With DFT (r2SCAN), we obtain for RuWTa2 in P4/mmm a theoretical band gap Eg of 0.00 eV.
Calculations on Sn2SiSe4 in Pc with G0W0@r²SCAN (with r²SCAN's spin-orbit coupling added) yield a theoretical smallest direct gap from G0W0 with spin-orbit coupling of 2.07 eV and a theoretical Eg,dir − Eg (G0W0+SOC) of 0.13 eV.